Computed values

Q: What does transition-state theory on RPBE with r2SCAN+rVV10's prefactor give for a single Co adatom on Pd(1 ML, pseudomorphic)/Ru(0001) (remark: not checked against measurements; the added element's arrangement is assumed; only a scale, as the barrier is under 3 kT)?
A: The rate per path of hopping in the easiest direction (25 °C) is 1.7e+11 s⁻¹, the rate per path of hopping in the easiest direction (100 °C) is 2.8e+11 s⁻¹, the rate per path of hopping in the easiest direction (250 °C) is 5e+11 s⁻¹ and the rate per path of hopping in the easiest direction (400 °C) is 6.8e+11 s⁻¹.

Task: estimate the transition-state theory on RPBE with r2SCAN+rVV10's prefactor result for a single Mo adatom on W(110) with Pd in a quarter of its top layer (remark: not checked against measurements; the added element's arrangement is assumed).
Answer: rate per path of hopping in the easiest direction (25 °C) 6.7e-11 s⁻¹, rate per path of hopping in the easiest direction (100 °C) 2.5e-06 s⁻¹, rate per path of hopping in the easiest direction (250 °C) 0.39 s⁻¹ and rate per path of hopping in the easiest direction (400 °C) 300 s⁻¹

Q: What does transition-state theory on PBEsol with r2SCAN+rVV10's prefactor give for a hydrogen adatom on copper (110) (remark: the same calculation in r2SCAN+rVV10 missed its lab check on barriers)?
A: The rate per path of hopping in the easiest direction (25 °C) is 1.6e+11 s⁻¹, the rate per path of hopping in the easiest direction (100 °C) is 4.1e+11 s⁻¹ and the rate per path of hopping in the easiest direction (250 °C) is 1.2e+12 s⁻¹.

Q: What does transition-state theory on PBEsol with r2SCAN+rVV10's prefactor give for a single Mo adatom on Rh(100) (remark: the same calculation in r2SCAN+rVV10 missed its lab check on barriers)?
A: The rate per path of hopping in the easiest direction (25 °C) is 9.5e-10 s⁻¹, the rate per path of hopping in the easiest direction (100 °C) is 2.1e-05 s⁻¹, the rate per path of hopping in the easiest direction (250 °C) is 1.8 s⁻¹ and the rate per path of hopping in the easiest direction (400 °C) is 990 s⁻¹.

Task: estimate the transition-state theory on PBEsol with r2SCAN+rVV10's prefactor result for a single Mo atom adsorbed on a pseudomorphic W single layer on Mo(110) (remark: not checked against measurements; the added element's arrangement is assumed).
Answer: rate per path of hopping in the easiest direction (25 °C) 0.17 s⁻¹, rate per path of hopping in the easiest direction (100 °C) 73 s⁻¹, rate per path of hopping in the easiest direction (250 °C) 71000 s⁻¹ and rate per path of hopping in the easiest direction (400 °C) 3.2e+06 s⁻¹

Q: What does transition-state theory on PBEsol with r2SCAN+rVV10's prefactor give for a single Ir adatom on Ir(111) with the in-plane lattice expanded by 3% in both directions (remark: not checked against measurements)?
A: The rate per path of hopping in the easiest direction (25 °C) is 0.44 s⁻¹, the rate per path of hopping in the easiest direction (100 °C) is 170 s⁻¹, the rate per path of hopping in the easiest direction (250 °C) is 150000 s⁻¹ and the rate per path of hopping in the easiest direction (400 °C) is 6.6e+06 s⁻¹.

Task: estimate the transition-state theory on RPBE result for a lone Co adatom on an Ta-doped Co(0001) surface (1/4 of top-layer sites substituted) (remark: not checked against measurements; the added element's arrangement is assumed).
Answer: rate per path of hopping in the easiest direction (25 °C) 4.7 s⁻¹, rate per path of hopping in the easiest direction (100 °C) 1100 s⁻¹, rate per path of hopping in the easiest direction (250 °C) 610000 s⁻¹ and rate per path of hopping in the easiest direction (400 °C) 2e+07 s⁻¹